First-principles data

| formula | symmetry | case | method | remark | result |
|---|---|---|---|---|---|
| In7N2PAs4 | Imm2 | at 4.5 GPa | DFT-r2SCAN | - | lattice constant a 4.030 Å; lattice constant b 4.032 Å; lattice constant c 38.84 Å; density 6.117 g/cm³; mean distance to the nearest neighbour 2.411 Å; shortest distance from As to its first shell of neighbours 2.550 Å |
| hexagonal N2 W1 Zr1 | P6̄ | - | DFT-r2SCAN | - | lattice constant a 5.273 Å; lattice constant c 5.863 Å; density 10.69 g/cm³; mean distance to the nearest neighbour 2.102 Å; shortest distance from W to its first shell of neighbours 2.007 Å; longest distance from W to its first shell of neighbours 2.156 Å |
| tetragonal ordered SrMg₀.₂₅Zn₀.₇₅ | I4/mmm | - | DFT-HSE06 | - | theoretical band gap 0.00 eV |
| orthorhombic Be2 Cu1 Sc1 Te4 | Fmm2 | - | DFT-HSE06 | - | volume 26.4 Å³ per atom |
| orthorhombic Ag6 Cu1 Ni3 Ru6 | Fmm2 | - | r2SCAN+rVV10 | - | theoretical band gap 0.00 eV |
| IrCo3Ni4Ge4 | P3m1 | - | MACE-MPA-0 (machine-learned potential) | - | lowest optical phonon at the zone centre (negative if imaginary) 45.82 cm⁻¹ |
| cubic Cd7 Ir3 | Im3̄m | biaxially strained by -0.5% in the (111) plane | DFT-PBEsol | - | volume 20.4 Å³ per atom |
| tetragonal Fe5 Ga4 Si1 | P4/mmm | lattice fixed to that of Fe₅Al₄Si | PBEsol+DMFT | - | largest lasting moment of a d shell in the paramagnet 0.674 μB; largest instantaneous moment of a d shell 1.796 μB; mass enhancement of the quasiparticles 1.692 |
| monoclinic Al3 B1 Ga1 N5 | Cm | - | PET-OMat-S (machine-learned potential) | - | volume 9.8 Å³ per atom |
| tetragonal Cu1 Dy2 Ga1 | P4/mmm | - | SevenNet-l3i5 (machine-learned potential) | not the ground state | formation energy -0.42 eV per atom |
| monoclinic ordered Ge₀.₅Sn₀.₅S₀.₅Te₀.₅ | P2₁/m | - | rMS-RPBEl | doubtful: it includes the strain energy of another functional's geometry | formation energy -0.14 eV per atom |
| PtIn2SnO6 | R3 | - | DFT-r2SCAN | - | volume 12.8 Å³ per atom |